Calculated properties

PBEsol gives Ni₂Y₂CGe₂ (space group No. 12) a density of states within about 0.2 eV of the Fermi level of 0.696 states/eV per atom.
PET-OMat-S (machine-learned potential) gives EuMg2Ge2 (space group I4/mmm) a formation energy of -0.48 eV/atom.
r²SCAN gives LaCr2AlO6 (space group R3) (remark: not the ground state) a formation energy of -2.88 eV/atom.
HSE06 predicts that InAgSeTe (space group No. 160) has a calculated band gap of 0.00 eV.
rev-vdW-DF2 predicts that InSb₃S₂Te₄ (space group No. 6) (+2% biaxial strain in the (001) plane) has an energy relative to the unstrained cell of 4.268 meV/atom and a mean in-plane stress, positive in tension of 1.126 GPa.
PBEsol gives TiPtGe2 (space group Pmc21) (+3% uniaxial strain along [010]) a calculated band gap of 0.00 eV.
PET-OMAD-S (machine-learned potential) predicts that Sc₄AsSe₄ (space group No. 12) has a volume of 21.7 Å³/atom.
r²SCAN-L gives AlOs₄ (space group No. 87) (on the lattice of Fe4Al) a density of states within about 0.2 eV of the Fermi level of 0.659 states/eV per atom.
MACE-MPA-0 (machine-learned potential) predicts that ordered In₁.₅Al₀.₅O₃ (space group No. 36) has a formation energy of -2.01 eV/atom.
RPA@PBEsol predicts that TaCo2Ga (space group P4/mmm) (remark: doubtful: it includes the strain energy of another functional's geometry) has a formation energy of -0.17 eV/atom.
HSE06 gives CuSrSF (space group No. 129) an onset of strong absorption (10 per μm) of 3.872 eV, a reflectance at 589 nm of 14.32 %, a refractive index at 589 nm of 2.218, an extinction coefficient at 589 nm of 0.000, a refractive index at 193 nm of 2.294 and an extinction coefficient at 193 nm of 1.101.
PBEsol gives HfCdO₃ (space group No. 155) (R3 order with 12% unlike pairs) a formation energy of -2.37 eV/atom.
r²SCAN gives Ni₅Ge (space group No. 12) (+1% biaxial strain in the (100) plane) a density of states within about 0.2 eV of the Fermi level of 0.966 states/eV per atom, a spin polarisation near the Fermi level of -55.27 %, a largest spin moment on one atom of 0.455 μB, an energy relative to the unstrained cell of 2.593 meV/atom and a mean in-plane stress, positive in tension of 3.625 GPa.
PET-MAD-S 1.6 (machine-learned potential) predicts that Be₃Cd₄S₆Se (space group No. 160) has a bulk modulus of 66 GPa.
WC predicts that WAg3 (space group Pm-3m) has a calculated band gap of 0.00 eV.
GFN1-xTB (tight binding) gives NbS2 (space group Pa-3) (remark: doubtful: this method may have relaxed the cell to another structure than the given one) a shear modulus (Hill average) of 18.21 GPa, a Young's modulus (Hill average) of 50.50 GPa and an energy relative to the R3m structure of 7.55 meV/atom.